HSE06 on r2SCAN geometries gives an O atom (bonded to 2 Ga and 1 Zn; to 1 Ga and 2 Zn without the defect; 3.70 Å from the defect) at interstitial H (charge +1; as a hydroxyl; nearest metals Ga at 2.3 Å, Zn at 2.4 Å, Zn at 2.6 Å, In at 2.8 Å and In at 2.8 Å) in non-crystalline InGaZnO4 (remark: such values missed their lab check; a learned potential made the glass; includes a lasting rearrangement of the glass; the sign means little, as η is near 1) an oxygen-17 quadrupolar coupling C_Q of 4.75 MHz. DFT-r2SCAN predicts that an O atom (bonded to 4 In; 2.72 Å from the defect) at an O vacancy (charge +2; the missing O was bonded to 4 In; nearest metals In at 2.3 Å, In at 2.3 Å, In at 2.3 Å, In at 2.5 Å and In at 3.3 Å) in amorphous In-Zn oxide (In:Zn = 1:1) (remark: such values missed their lab check; a learned potential made the glass; the structure isn't a minimum in HSE06; includes a lasting rearrangement of the glass) has an oxygen-17 quadrupolar coupling C_Q of 3.21 MHz and a quadrupolar asymmetry of 0.64. LAK on r2SCAN geometries gives an O atom (bonded to 2 In and 2 Zn; 3.18 Å from the defect) at an O vacancy holding one H (charge -1; as H on metal; the missing O was bonded to 3 In and 1 Zn; nearest metals Zn at 1.7 Å, In at 2.1 Å, In at 2.4 Å, In at 2.5 Å and In at 3.5 Å) in amorphous In-Ga-Zn-O (In:Ga:Zn = 3:1:2) (remark: such values missed their lab check; a learned potential made the glass; it may ionize in a larger cell; metals trap two of the electrons, and in HSE06 such forms are almost never as stable as charge +1; the sign means little, as η is near 1) an oxygen-17 quadrupolar coupling C_Q of -1.39 MHz. LAK on r2SCAN geometries predicts that an O atom (bonded to 1 In and 3 Zn; 2.92 Å from the defect) at an O vacancy (charge 0; the missing O was bonded to 4 Zn; nearest metals Zn at 1.5 Å, Zn at 1.8 Å, Zn at 1.9 Å, Zn at 3.2 Å and Zn at 3.3 Å) in amorphous In-Ga-Zn-O (In:Ga:Zn = 1:1:4) (remark: such values missed their lab check; a learned potential made the glass) has an oxygen-17 quadrupolar coupling C_Q of 4.02 MHz. LAK on r2SCAN geometries predicts that an O atom (bonded to 3 In and 1 Zn at 1.98 to 2.38 Å) in amorphous In-Ga-Zn-O (In:Ga:Zn = 4:2:3) (non-defective cell, melt-quench realization 4) (remark: such values missed their lab check; a learned potential made the glass) has an oxygen-17 quadrupolar coupling C_Q of 2.41 MHz. DFT-r2SCAN predicts that an O atom (of a hydroxyl; neighbours Ga at 1.85 Å (which has 4 O), In at 2.11 Å (5 O); H at 1.020 Å; 1.02 Å from the defect) at interstitial H (charge +1; as a hydroxyl; nearest metals In at 2.4 Å, Ga at 2.5 Å, Ga at 2.6 Å, Ga at 2.8 Å and Ga at 3.0 Å) in amorphous In-Ga-Zn-O (In:Ga:Zn = 1:4:1) (remark: such values missed their lab check; a learned potential made the glass) has an oxygen-17 quadrupolar coupling C_Q of 5.54 MHz and a quadrupolar asymmetry of 0.53. DFT-r2SCAN gives an O atom (bonded to 4 In; to 3 In without the defect; 2.90 Å from the defect) at interstitial H (charge +1; as a hydroxyl; nearest metals In at 2.5 Å, In at 2.6 Å, In at 2.8 Å, In at 2.9 Å and In at 2.9 Å) in amorphous In-Ga-Zn oxide (In:Ga:Zn = 10:1:1) (remark: such values missed their lab check; a learned potential made the glass; the structure isn't a minimum in HSE06; includes a lasting rearrangement of the glass) an oxygen-17 quadrupolar coupling C_Q of -3.22 MHz and a quadrupolar asymmetry of 0.41. HSE06 on r2SCAN geometries gives an O atom (bonded to 2 In and 1 Ga; 2.56 Å from the defect) at interstitial H (charge -1; as H on metal; nearest metals Ga at 1.6 Å, Ga at 2.0 Å, Ga at 2.8 Å, In at 3.2 Å and In at 3.2 Å) in amorphous In-Ga oxide (In:Ga = 1:1) (remark: such values missed their lab check; a learned potential made the glass; usually not the lowest form at this charge) an oxygen-17 quadrupolar coupling C_Q of 5.68 MHz. HSE06 on r2SCAN geometries gives an O atom (bonded to 2 In and 2 Zn; 2.67 Å from the defect) at an O vacancy holding two H (charge 0; as two H on metals; the missing O was bonded to 2 In and 1 Zn; nearest metals In at 2.1 Å, In at 2.1 Å, Zn at 2.2 Å, In at 3.2 Å and Zn at 3.2 Å) in amorphous In-Ga-Zn-O (In:Ga:Zn = 5:1:3) (remark: such values missed their lab check; a learned potential made the glass) an oxygen-17 quadrupolar coupling C_Q of 3.36 MHz. DFT-r2SCAN predicts that an O atom (bonded to 2 In, 1 Ga and 1 Zn at 1.87 to 2.24 Å) in amorphous In-Ga-Zn-O (In:Ga:Zn = 1:3:2) (non-defective cell, melt-quench realization 2) (remark: such values missed their lab check; a learned potential made the glass) has an oxygen-17 quadrupolar coupling C_Q of -2.57 MHz and a quadrupolar asymmetry of 0.36. DFT-r2SCAN gives an O atom (bonded to 3 In and 1 Zn; 2.79 Å from the defect) at an O vacancy holding two H (charge 0; as two H on metals; the missing O was bonded to 4 In and 1 Zn; nearest metals Zn at 1.7 Å, In at 2.4 Å, In at 2.6 Å, In at 2.7 Å and In at 2.7 Å) in amorphous In-Zn oxide (In:Zn = 5:1) (remark: such values missed their lab check; a learned potential made the glass) an oxygen-17 quadrupolar coupling C_Q of -1.93 MHz and a quadrupolar asymmetry of 0.44. HSE06 on r2SCAN geometries predicts that an O atom (bonded to 1 Ga and 3 Zn; 2.76 Å from the defect) at an O vacancy (charge 0; the missing O was bonded to 2 Ga and 1 Zn; nearest metals Ga at 1.3 Å, Ga at 1.7 Å, Zn at 2.3 Å, Ga at 3.1 Å and Zn at 3.1 Å) in amorphous In-Ga-Zn-O (In:Ga:Zn = 1:3:6) (remark: such values missed their lab check; a learned potential made the glass) has an oxygen-17 quadrupolar coupling C_Q of 2.32 MHz. HSE06 on r2SCAN geometries gives an O atom (bonded to 3 In at 2.06 to 2.10 Å) in amorphous In-Ga oxide (In:Ga = 3:1) (defect-free, quenched sample 1) (remark: such values missed their lab check; a learned potential made the glass) an oxygen-17 quadrupolar coupling C_Q of 6.31 MHz. LAK on r2SCAN geometries gives an O atom (neighbours Ga at 1.85 Å (which has 4 O), Zn at 1.91 Å (4 O), Zn at 1.98 Å (3 O); 2.44 Å from the defect) at an O vacancy (charge 0; the missing O was bonded to 1 Ga and 3 Zn; nearest metals Zn at 1.3 Å, Zn at 1.6 Å, Zn at 1.8 Å, Ga at 2.3 Å and Zn at 3.3 Å) in Ga-Zn-O in the amorphous phase (Ga:Zn at. ratio 1:5) (remark: such values missed their lab check; a learned potential made the glass) an oxygen-17 quadrupolar coupling C_Q of 3.41 MHz and a quadrupolar asymmetry of 0.32. HSE06 on r2SCAN geometries predicts that an O atom (bonded to 2 In and 2 Ga at 1.90 to 2.27 Å) in In-Ga-O in the amorphous phase (In:Ga at. ratio 1:2) (non-defective cell, melt-quench realization 2) (remark: such values missed their lab check; a learned potential made the glass) has an oxygen-17 quadrupolar coupling C_Q of -2.60 MHz. DFT-r2SCAN gives an O atom (bonded to 1 In and 3 Zn; 3.74 Å from the defect) at interstitial H (charge -1; as a hydroxyl; nearest metals Zn at 2.4 Å, Zn at 2.4 Å, Zn at 2.6 Å, In at 2.9 Å and In at 3.0 Å) in amorphous In-Ga-Zn-O (In:Ga:Zn = 2:1:2) (remark: such values missed their lab check; a learned potential made the glass; it may ionize in a larger cell; metals trap two of the electrons, and in HSE06 such forms are almost never as stable as charge +1; includes a lasting rearrangement of the glass) an oxygen-17 quadrupolar coupling C_Q of -2.34 MHz and a quadrupolar asymmetry of 0.74.